First-principles data

zinc-blende cadmium sulfide by PET-OMat-S (machine-learned potential) → bulk modulus B 54 GPa; vs lab value: CdS (P63mc): bulk modulus 64.3 GPa
Cd₂BeS₂Se [Imm2] by PET-MAD-S 1.6 (machine-learned potential) → bulk modulus B 65 GPa
TaNb₅Sb₆ [Cm] by PET-MAD-S 1.6 (machine-learned potential) → bulk modulus B 114 GPa
ZnFeCr₄S₈ [F4̄3m] by MACE-MPA-0 (machine-learned potential) (remark: not the ground state) → bulk modulus B 68 GPa
Pb₂ZrHfO₆ [P4/mmm], same cell size and shape as Pb₂ZrTiO₆ by DFT (PBE) → bulk modulus B 216 GPa
In₂GaAlO₆ [P6̄m2] by DFT (PBEsol) → bulk modulus B 191 GPa
Fe₇Co [C2/m] by EAM (force field) → bulk modulus B 175 GPa
InAuP₂ [R3m] by PET-OMAD-S (machine-learned potential) → bulk modulus B 81 GPa
Mg₃ZnO₄ [R3̄m] by rigid-ion Morse (force field) → bulk modulus B 173 GPa
Al₅InN₄As₂ [Cm] by PET-OMat-S (machine-learned potential) → bulk modulus B 112 GPa
PtCo₆CuAl₈ [Pmmm] by SevenNet-l3i5 (machine-learned potential) → bulk modulus B 178 GPa
Mg₃S₂Se [P3m1], 3 GPa by DFT (PBEsol) → bulk modulus B 66 GPa
half-Heusler yttrium platinum bismuthide by DFT (PBEsol) → bulk modulus B 99 GPa
Co [Fm-3m] by DFT (PBE) → bulk modulus B 211 GPa; vs lab value: bulk modulus 187 GPa (fcc)
Cu₄GeP₁₀ [R3m] by MACE-MPA-0 (machine-learned potential) → bulk modulus B 57 GPa
Ti₂S₃Se [P3m1] by DFT-LDA → bulk modulus B 51 GPa